Q: What does r²SCAN+rVV10 give for a film of AlF3 (01-12) (R-3c) on BAs (110) (F-43m)?
A: The ideal work of separation is 0.68 J/m², the smallest cross-interface atomic separation is 1.52 angstrom and the dipole-induced potential shift at the interface is 0.59 eV.

Q: What does DFT-r2SCAN give for the BP (001)/CuZn interface?
A: The specific interface energy γi is 1.30 J/m².

Task: estimate the DFT-r2SCAN result for La in place of Ge or Si at the interface of SiO2 on Si0.5Ge0.5(001) (1.62×10¹⁴ per cm²) (remark: includes band bending; a lone dopant may differ; an idealized interface; this method failed its lab check).
Answer: upward shift of the SiO2 band edges relative to those of Si0.5Ge0.5 caused by the dopant -0.70 eV

Task: estimate the HSE06+SOC result for MgSe0.875Te0.125/InAs on InAs(110).
Answer: band offset VBM(MgSe0.875Te0.125) − VBM(InAs) -1.392 eV, calculated energy gap of MgSe0.875Te0.125 2.948 eV and calculated energy gap of InAs 0.300 eV